(0001)-oriented TiV2C2 surface (No. 166), sites: 2
functional: the study of adsorption in the RPA (on RPBE's orbitals and structures)
RPA energy of atop CO relative to its most stable non-atop site: 0.49 eV

Mo2Ir2PtB5 (Imm2), (010) surface
functional: the study of adsorption in the RPA (on RPBE's orbitals and structures)
RPA energy of atop CO relative to its most stable non-atop site: -0.62 eV

(10-11)-oriented dimolybdenum carbide surface (No. 162)
functional: the study of adsorption in the RPA (on RPBE's orbitals and structures)
RPA energy of atop CO relative to its most stable non-atop site: 0.59 eV

(111)-oriented L12 TiIr3 surface (No. 221)
functional: the study of adsorption in the RPA (on RPBE's orbitals and structures)
RPA energy of atop CO relative to its most stable non-atop site: -0.11 eV

(100)-oriented Sc3SnB surface (No. 221)
functional: the study of adsorption in the RPA (on RPBE's orbitals and structures)
RPA energy of atop CO relative to its most stable non-atop site: 0.20 eV

(11-20)-oriented Rh3Cu2Sb surface (No. 164)
functional: the study of adsorption in the RPA (on RPBE's orbitals and structures)
RPA energy of atop CO relative to its most stable non-atop site: 0.04 eV

Zr3Pd3Al2 (P63/mcm), (10-10) surface
functional: the study of adsorption in the RPA (on RPBE's orbitals and structures)
RPA energy of atop CO relative to its most stable non-atop site: 0.51 eV
energy of on-top H relative to its most favourable other adsorption site in the random phase approximation: 0.50 eV

(10-14)-oriented HfTiCN surface (No. 160)
functional: the study of adsorption in the RPA (on RPBE's orbitals and structures)
RPA energy of atop CO relative to its most stable non-atop site: -0.18 eV

(111)-oriented Sc5ZrN6 surface (No. 12)
functional: the study of adsorption in the RPA (on RPBE's orbitals and structures)
RPA energy of atop CO relative to its most stable non-atop site: 0.39 eV